Simulation summary

| compound | symmetry | case | method | remark | result |
|---|---|---|---|---|---|
| Sr3ZnO4 | Cmmm, orthorhombic | - | DFT-r2SCAN | - | formation energy relative to the convex hull 192 meV atom⁻¹; atomization energy per atom 4.73 eV atom⁻¹; density ρ 5.24 g/cm³ |
| Sn(PF6)F | P1, triclinic | holes | r2SCAN+SOC | The holes are so heavy that they may hop rather than move in bands, which the calculation assumes | thermoelectric power at 600 K and a carrier density of 1e+18 cm⁻³ 768 μV/K; thermoelectric power at 600 K and a carrier density of 1e+19 cm⁻³ 570 μV/K; thermoelectric power at 600 K and a carrier density of 1e+20 cm⁻³ 372 μV/K; thermoelectric power at 600 K and a carrier density of 1e+21 cm⁻³ 174 μV/K |
| CuFeAlO4 | P4122, tetragonal | - | r2SCAN+U | - | rms vibrational amplitude of oxygen in the c direction at 298 K 0.072 angstrom; rms displacement of O perpendicular to c at 298 K 0.068 angstrom |
| YPdGa | Pnma, orthorhombic | - | DFT-r2SCAN | - | Ga a-axis RMS displacement at 298 K 0.112 angstrom; square root of the b-axis mean-square displacement of Ga at 298 K 0.088 angstrom; rms vibrational amplitude of gallium in the c direction at 298 K 0.090 angstrom |